{"compound": "Rb3AcF7 (rubidium actinium fluoride)", "space_group": "Cm, monoclinic", "method": "r2SCAN", "magnetization [T]": 0.046, "P(E_F) [%]": -100}
{"compound": "Zr-Zn compound Zr8Zn", "space_group": "I4/mmm, tetragonal", "method": "r2SCAN", "volume per atom [A^3/atom]": 22}
{"compound": "Ca2YIn", "space_group": "P4mm", "method": "r2SCAN", "volume per atom [A^3/atom]": 34}
{"compound": "CuZnGaSe3", "space_group": "Cm", "method": "r2SCAN", "pressure coefficient of the band gap dE_g/dP [meV/GPa]": 62.5, "computed band-gap deformation potential dE_g/d ln V [eV]": -4.22, "computed logarithmic volume derivative of the minimum direct bandgap [eV]": -4.22, "K [GPa]": 67.5}
{"compound": "CaPd4P2", "space_group": "P42/mnm", "method": "r2SCAN", "mean Bader basin volume V_Bader of Ca [Å^3]": 12.7, "mean Bader basin volume V_Bader of Pd [Å^3]": 16.8, "mean Bader basin volume V_Bader of P [Å^3]": 16.3}
{"compound": "PbEuI4 (lead europium iodide)", "space_group": "C2/m, monoclinic", "method": "r2SCAN+rVV10", "μ_Eu [Bohr magnetons]": 6.93}
{"compound": "Mg-Cu-Au compound MgCuAu6", "space_group": "P4/mmm, tetragonal", "method": "r2SCAN", "smallest gold–gold separation d_min [Å]": 2.84, "Cu–Au nearest-neighbor distance [Å]": 2.84, "Mg–Au nearest-neighbor distance [Å]": 2.86}
{"compound": "Na3CrTi2S6 (sodium chromium titanium sulfide)", "space_group": "C2/m, monoclinic", "method": "r2SCAN", "volume per atom [A^3/atom]": 18}